First-principles data

r2SCAN+rVV10 predicts that La3ZnO (Imma) has a % change in a per 1% change in cell volume of 0.34, a percentage b-axis strain at 1% volumetric strain of 0.39 and a Δc/c0 in percent at a ΔV/V0 of 1% of 0.27. DFT (r2SCAN) predicts that LaAl12O19 (P63mc) has a % change in a per 1% change in cell volume of 0.27 and a Δc/c0 in percent at a ΔV/V0 of 1% of 0.46. DFT (r2SCAN) gives BaMg2Si2 (I4/mmm, tetragonal) a % change in a per 1% change in cell volume of 0.30 and a Δc/c0 in percent at a ΔV/V0 of 1% of 0.39. DFT (r2SCAN) predicts that Hf2Hg (I4/mmm, tetragonal) has a % change in a per 1% change in cell volume of 0.30 and a Δc/c0 in percent at a ΔV/V0 of 1% of 0.40. DFT (r2SCAN) predicts that γ-tellurium dioxide (P2_12_12_1, orthorhombic) has a % change in a per 1% change in cell volume of 0.39, a percentage b-axis strain at 1% volumetric strain of 0.29 and a Δc/c0 in percent at a ΔV/V0 of 1% of 0.32. DFT (r2SCAN) gives β-zirconium monosilicide (Cmcm, orthorhombic) a % change in a per 1% change in cell volume of 0.39, a percentage b-axis strain at 1% volumetric strain of 0.30 and a Δc/c0 in percent at a ΔV/V0 of 1% of 0.31. DFT (r2SCAN) gives La2TeO6 (lanthanum orthotellurate) (P2_12_12_1, orthorhombic) a % change in a per 1% change in cell volume of 0.23, a percentage b-axis strain at 1% volumetric strain of 0.38 and a Δc/c0 in percent at a ΔV/V0 of 1% of 0.39. DFT (r2SCAN) gives γ-Ca2SiO4 (Pnma) a % change in a per 1% change in cell volume of 0.47, a percentage b-axis strain at 1% volumetric strain of 0.30 and a Δc/c0 in percent at a ΔV/V0 of 1% of 0.23. DFT (r2SCAN) gives Bi2O2S (bismuth oxysulfide) (I4/mmm, tetragonal) a % change in a per 1% change in cell volume of 0.27 and a Δc/c0 in percent at a ΔV/V0 of 1% of 0.45. DFT (r2SCAN) gives Mg2Si2AsP3 (C2, monoclinic) a % change in a per 1% change in cell volume of 0.45, a percentage b-axis strain at 1% volumetric strain of 0.24 and a Δc/c0 in percent at a ΔV/V0 of 1% of 0.24. DFT (r2SCAN) gives Sc4BiS2 (Cmcm) a % change in a per 1% change in cell volume of 0.30, a percentage b-axis strain at 1% volumetric strain of 0.39 and a Δc/c0 in percent at a ΔV/V0 of 1% of 0.31. DFT (r2SCAN) predicts that TiFeAs (P-62m, hexagonal) has a % change in a per 1% change in cell volume of 0.33 and a Δc/c0 in percent at a ΔV/V0 of 1% of 0.35.